Calculated properties

Calculations on vacancy-mediated Mg diffusion in AlNi (Pm-3m, no. 221) (substituting for Ni, as a complex with a vacant Ni site) with PBEsol on r2SCAN geometries (remark: not checked against measurements) yield a solute–vacancy binding energy (positive = attractive) of 0.10 eV.
With optB86b-vdW on r2SCAN geometries, we obtain for Si migration by the vacancy mechanism in HfN (Fm-3m) (on N's site, paired with a vacancy of N) (remark: not checked against measurements) a solute–vacancy binding energy (positive = attractive) of 0.23 eV.